DFT results

With DFT (r2SCAN), we obtain for O trapped at a vacancy of N in V2N (space group P-31m) (the lowest of the inequivalent N sites, O next to 6 V) a vibrational energy ħω of O in the fixed host (lowest of three modes) of 62 meV, a vibrational energy ħω of O in the fixed host (middle of three modes) of 64 meV and a vibrational energy ħω of O in the fixed host (highest of three modes) of 64 meV.